Simulation summary

initially unpassivated silicon (111), 2×2 adatom model with rest atoms, after adsorbing 15.6 bromine atoms per nm², reaction HBr(g) → Br(surface) + 1/2 H2(g), cell area 1.53 nm² | RPBE//r²SCAN+rVV10 (remark: r2SCAN+rVV10 missed its lab check on metals; a rebuilt layer, which a real surface needn't reach) | mean ΔE_rxn from zero up to this coverage -0.61 eV
initially bare InP(110), after adsorbing 16.3 Br per nm², reaction Br(g) → Br(surface), 1.47 nm² cell | RPBE//r²SCAN+rVV10 (remark: r2SCAN+rVV10 missed its lab check on metals; a lower structure may exist; a rebuilt layer, which a real surface needn't reach) | mean ΔE_rxn from zero up to this coverage -1.90 eV
initially bare diamond(100), with symmetric dimers (2×1), after adsorbing 7.9 HCl per nm², reaction HCl(g) → HCl(surface, split or whole), cell area 1.01 nm² | r²SCAN+rVV10 (remark: this method missed its lab check on metals; r2SCAN+rVV10's magnetism here may be an artefact) | mean ΔE_rxn from zero up to this coverage -3.28 eV | coverage-averaged reaction energy, 4.0 nm⁻² → this coverage -3.10 eV
N adsorbed on clean Ru(101̄0), coverage 6.5 nm⁻², reaction 1/2 N2(g) → N(surface), cell area 0.92 nm² | rev-vdW-DF2//r²SCAN+rVV10 (remark: r2SCAN+rVV10 missed its lab check; r2SCAN+rVV10's magnetism here may be an artefact) | mean ΔE_rxn from zero up to this coverage -0.68 eV | coverage-averaged reaction energy, 4.4 nm⁻² → this coverage -0.46 eV
NH₂/H-terminated GaN(101̄0) (NH₂ on every top Ga, H on every top N) with 1.0 NH₂ nm⁻² exchanged for Cl, reaction NH2(surface) + HCl(g) → Cl(surface) + NH3(g), cell area 0.99 nm² | rev-vdW-DF2//r²SCAN+rVV10 (remark: not checked against measurements) | mean ΔE_rxn from zero up to this coverage -1.09 eV
initially bare Ir(100), after adsorbing 3.4 Br per nm², reaction Br(g) → Br(surface), 1.18 nm² cell | RPBE//r²SCAN+rVV10 (remark: r2SCAN+rVV10 missed its lab check) | mean ΔE_rxn from zero up to this coverage -2.60 eV
Ge(100)-(2×1) with singly H-capped dimer atoms and 1.6 O/nm² adsorbed, reaction H2O(g) → O(surface) + H2(g), cell area 1.28 nm² | HSE06//r²SCAN+rVV10 (remark: r2SCAN+rVV10 missed its lab check on metals; a rebuilt layer, which a real surface needn't reach) | mean ΔE_rxn from zero up to this coverage 0.13 eV
O adsorbed on clean Rh(111), coverage 4.0 nm⁻², reaction O(g) → O(surface), cell area 0.75 nm² | r²SCAN+rVV10 (remark: this method missed its lab check; r2SCAN+rVV10's magnetism here may be an artefact) | mean ΔE_rxn from zero up to this coverage -5.11 eV
S adsorbed on clean ZrN(100), coverage 4.8 nm⁻², reaction S(g) → S(surface), cell area 0.84 nm² | RPBE//r²SCAN+rVV10 (remark: not checked against measurements; a rebuilt layer, which a real surface needn't reach) | mean ΔE_rxn from zero up to this coverage -4.17 eV
Cl-adsorbed β-Si₃N₄(0001) (rearranged, initially bare, 9.3 atoms/nm²), reaction 1/2 Cl2(g) → Cl(surface), cell area 1.50 nm² | HSE06//r²SCAN+rVV10 (remark: not checked against measurements; a rebuilt layer, which a real surface needn't reach; its edge-sharing tetrahedra may be unusually reactive) | mean ΔE_rxn from zero up to this coverage -1.53 eV | coverage-averaged reaction energy, 5.3 nm⁻² → this coverage -0.72 eV
initially bare tetragonal SrTiO3(001), SrO-ended, after replacing 0.8 O per nm² by S, reaction O(surface) + 1/2 S2(g) → S(surface) + 1/2 O2(g), cell area 1.21 nm² | HSE06//r²SCAN+rVV10 (remark: not checked against measurements) | mean ΔE_rxn from zero up to this coverage 0.20 eV